Simulation summary

We ran DFT (r2SCAN) on the bcc W(110) / 3.5 S atoms per nm² / bcc W(110) junction (listed from the bottom up, close-packed rows parallel) (remark: an idealized interface) and found that its mean Bader charge of the interlayer's S atoms is -1.07 e and its shortest S-W distance is 2.33 Å.
When gaseous YO(OH)⁻ (doublet, anion of: hydroxooxoyttrium) is calculated with ωB97X-D3(BJ), the shortest Y-O distance (center to ligand) is 1.860 Å, the longest Y-O distance (center to ligand) is 2.128 Å and the O-Y-O angle is 115 degrees.
When CH$_{2}$CH(CH)O* + O* → CH$_{2}$CH(C)O* + OH* on Mo(321) is calculated with rev-vdW-DF2, the C-H distance in the transition state (breaking bond) is 1.59 Å, the H-O distance in the transition state (forming bond) is 1.25 Å, the magnitude of the transition state's imaginary frequency (rigid slab) is 1482 cm-1, the net Bader charge on the adsorbate in the transition state is -2.66 e and the zero-point correction to the forward barrier is -0.16 eV.
We ran r2SCAN+rVV10//rev-vdW-DF2 on SiCl$_{4}$ adsorbed on the Rh(111) surface (remark: the same calculation in rev-vdW-DF2 missed its lab check on binding energies; the slab's lower magnetic state isn't used) and found that its harmonic free energy of adsorption at 10 Pa (200 °C) is 0.38 eV, its harmonic free energy of adsorption at 10 Pa (300 °C) is 0.60 eV and its harmonic free energy of adsorption at 10 Pa (400 °C) is 0.83 eV.
We ran PBEsol on HSE06 geometries on Mg on Si's site in diamond cubic Si (Fd-3m) (charge 0, spin 1, about C3v symmetry, nucleus: Mg with 4 Si at 2.49 to 2.61 Å, part of the defect, 2.58 Å from the atom with the most spin) (remark: the isotropic part lacks core polarization) and found that its isotropic ²⁵Mg hyperfine coupling a is -0.15 MHz and its axial ²⁵Mg hyperfine coupling b (A∥ = a + 2b) is 1.10 MHz.
We ran DLPNO-CCSD(T)/CBS//B3LYP-D4 plus ωB97M-V/SMD solvation with no outer waters on the aqueous equilibrium [Ti(H2O)7]⁴⁺ + Cl⁻ ⇌ [TiCl(H2O)5]³⁺ + 2 H2O (remark: the same calculation in ωB97M-V/SMD missed its lab check; the method's mean absolute error on like measurements is 9.5 log units) and found that its log10 of the binding constant at 25 °C is 24.8.
When cyclo[CH$_{2}$CH$_{2}$CH$_{2}$CH$_{2}$CHCH] adsorbed on Si-terminated C54-TiSi$_{2}$(111) is calculated with detailed balance with unit sticking on rev-vdW-DF2 (remark: this method missed its lab check on binding energies), the log10 of the desorption rate constant in s⁻¹ (200 °C) is 9.5, the log10 of the desorption rate constant in s⁻¹ (300 °C) is 11.0 and the log10 of the desorption rate constant in s⁻¹ (400 °C) is 12.0.
We ran rev-vdW-DF2 on the loss of one H atom from adsorbed CCHCHC to the Co(0001) surface, leaving CCHCC* and H* and found that its C-H distance in the transition state (breaking bond) is 1.40 Å, its magnitude of the transition state's imaginary frequency (rigid slab) is 798 cm-1, its net Bader charge on the adsorbate in the transition state is -1.21 e and its zero-point correction to the forward barrier is -0.16 eV.
When SiClCH3(ads) → CH3(ads) + SiCl(ads) on Cu(111) is calculated with r2SCAN+rVV10//rev-vdW-DF2 (remark: not checked against measurements), the reaction energy (each species adsorbed separately) is 0.69 eV.
We ran r2SCAN ΔSCF on r2SCAN+rVV10 geometries on a surface Ru atom (bonded to H and 9 Ru, and to B of the adsorbate; 1.2 Å below the adsorbate-free surface's top heavy atom) beside intact adsorbed BH3 on O-precovered Ru(0001) (0.25 ML, hcp sites, 2×2) (coverage 0.99 per nm²) (remark: its lab check passed, but had no case like this; at best metastable, as a reacted form is lower) and found that its core-level Ru 3d5/2 binding energy (from the Fermi level, calibrated to one measured line) is 279.71 eV, its core-level Ru 3d5/2 binding-energy shift (relative to the substrate's own line) is -0.29 eV, its initial-state part of the Ru 3d5/2 shift (relative to the substrate's own line) is -0.30 eV and its final-state (screening) part of the Ru 3d5/2 shift (relative to the substrate's own line) is 0.01 eV.
When the gas-phase reaction e + IrOF$_{3}$ → IrOF$_{2}$ + F⁺ + 2e is calculated with r2SCAN-D4//ωB97X-D3(BJ) (remark: not checked against measurements), the thermochemical threshold energy at 0 K is 20.73 eV.
We ran r2SCAN on r2SCAN+rVV10 geometries on a surface O atom (bonded to 2 Al, and to Al of the adsorbate; accepting an H bond from O; 0.1 Å above the adsorbate-free surface's top heavy atom) beside the adsorbed product of the step O-H* + AlEt3 → O-AlEt2* + C2H6 on hydroxylated α-Al2O3(0001), with 15.3 bridging OH per nm² (coverage 0.73 per nm²) (remark: the product may have lower forms) and found that its Bader charge of O (ground state) is -1.65 e and its Bader charge of O (with the core hole, counting its charge) is -0.94 e.
We ran PBE0-D3(BJ)//ωB97X-D3(BJ) on the gas-phase ion-pair formation e⁻ + CH2FCH2 → C2H4⁺ + F⁻ + e⁻ (parent molecule: 2-fluoroethyl radical) (remark: not checked against measurements) and found that its thermochemical threshold energy at 0 K is 9.14 eV.
When the reaction SiH2Cl2(g) → SiH2Cl* + Cl* (dissociative adsorption; SiH2Cl goes to the C atom and Cl to the Si atom) at the two atoms of one dimer (bare Si and bare C) on otherwise H-saturated Si(001)(2×1) (2.36 nm² cell) is calculated with transition-state theory on RPBE//r2SCAN+rVV10 (remark: r2SCAN+rVV10 missed its lab check on barriers), the log10 of the rate of crossing the barrier in s⁻¹ (from the gas at 1 Torr, per free site, 400 °C) is -1.4, the log10 of the rate of crossing the barrier in s⁻¹ (from the gas at 1 Torr, per free site, 600 °C) is -0.7, the log10 of the rate of crossing the barrier in s⁻¹ (from the gas at 1 Torr, per free site, 800 °C) is -0.2 and the log10 of the rate of crossing the barrier in s⁻¹ (from the gas at 1 Torr, per free site, 1000 °C) is 0.2.
We ran RPBE//rev-vdW-DF2 on the OH(ads) layer on NiSi(010) (Ni/Si-term., b < a < c) (1.16 nm² cell) (remark: not checked against measurements; the surface itself rearranges; lies above a mixture of thinner and denser layers in rev-vdW-DF2) and found that its mean formation energy per adsorbate (9.5 per nm², against H2O(g) and H2(g)) is -0.63 eV.
We ran CCSD(T) with measured sublimation enthalpies and rev-vdW-DF2's formation energy of the solid on the reaction RuH2(PF3)4(g) + 3 [AlH(CH3)2]2(g) → RuAl6(s) + 4 PF3(g) + 4 H2(g) + 12 CH3(g) and found that its reaction enthalpy at 298 K is 22.26 eV.